We ran MS2 on RuNiGe<sub>2</sub> (P4/mmm) (+1.5% biaxial strain in the (001) plane) and found that its density of states within about 0.2 eV of the Fermi level is 0.543 states/eV per atom. When Ti<sub>3</sub>PtSi<sub>4</sub> (Pm) (+2% biaxial strain in the (001) plane) is calculated with DFT (LDA), the density of states within about 0.2 eV of the Fermi level is 0.685 states/eV per atom. We ran vdW-DF-cx on SnB<sub>2</sub>CGe (Ima2) (at 9 GPa) and found that its density of states within about 0.2 eV of the Fermi level is 0.170 states/eV per atom. We ran r2SCAN+D3(BJ) on Cu<sub>6</sub>AlPb (Pmm2) and found that its density of states within about 0.2 eV of the Fermi level is 0.285 states/eV per atom. When HfZr<sub>2</sub>TiN<sub>4</sub> (Pmm2) (+3% biaxial strain in the (001) plane) is calculated with DFT (LDA), the density of states within about 0.2 eV of the Fermi level is 0.374 states/eV per atom. We ran DFT-r2SCAN on AlBNSb (P3m1) and found that its density of states within about 0.2 eV of the Fermi level is 0.073 states/eV per atom, its shear modulus (Hill average) is 54.03 GPa, its Young's modulus (Hill average) is 141.3 GPa, its elastic constant C11 is 260.4 GPa, its elastic constant C12 is 79.75 GPa and its elastic constant C13 is 38.47 GPa. When SnSiGe<sub>2</sub> (R3m) (+0.5% biaxial strain in the (10-10) plane) is calculated with DFT-PBEsol, the density of states within about 0.2 eV of the Fermi level is 0.065 states/eV per atom, the energy relative to the unstrained cell is 0.448 meV/atom and the mean in-plane stress, positive in tension is 0.641 GPa. When GaSb (R-3m) is calculated with DFT-PBEsol (remark: doubtful), the density of states within about 0.2 eV of the Fermi level is 0.042 states/eV per atom. We ran DFT-PBE on TaNiSi<sub>4</sub> (R-3m) and found that its density of states within about 0.2 eV of the Fermi level is 0.471 states/eV per atom. We ran DFT-PBEsol on Cu7Ni (Fm-3m) (-2.4% biaxial strain in the (001) plane) and found that its density of states within about 0.2 eV of the Fermi level is 0.325 states/eV per atom, its energy relative to the unstrained cell is 7.795 meV/atom and its mean in-plane stress, positive in tension is -4.730 GPa. When L12 Pt<sub>3</sub>Zn (Pm-3m) is calculated with rVV10, the density of states within about 0.2 eV of the Fermi level is 1.007 states/eV per atom. We ran revTPSS on SrCaVO<sub>4</sub> (I4mm) and found that its density of states within about 0.2 eV of the Fermi level is 0.300 states/eV per atom, its spin polarisation near the Fermi level is 83.92 % and its largest spin moment on one atom is 0.773 μB. We ran RPBE on TiN (P6<sub>3</sub>/mmc) (on the lattice of ZrN) and found that its density of states within about 0.2 eV of the Fermi level is 0.486 states/eV per atom. We ran DFT-r2SCAN on a sheet of Nb2SeTe3 (-0.8% uniaxial strain along a shortest lattice vector) and found that its density of states within about 0.2 eV of the Fermi level is 0.685 states/eV per atom, its energy relative to the unstrained cell is 0.808 meV/atom and its uniaxial stress, positive in tension is -0.592 N/m. We ran DFT (LDA) on InAu3Se2 (Pmmm) (remark: doubtful: the k-mesh, or the interpolation on it, may be too coarse) and found that its density of states within about 0.2 eV of the Fermi level is 0.357 states/eV per atom. We ran DFT-PBE on Hf<sub>2</sub>ZrV (Imm2) (-1% biaxial strain in the (001) plane) and found that its density of states within about 0.2 eV of the Fermi level is 1.347 states/eV per atom, its mean Fermi velocity is 2.276 10⁵ m/s, its spin polarisation near the Fermi level is -29.88 %, its largest spin moment on one atom is 1.311 μB, its energy relative to the unstrained cell is 1.021 meV/atom and its mean in-plane stress, positive in tension is -0.792 GPa.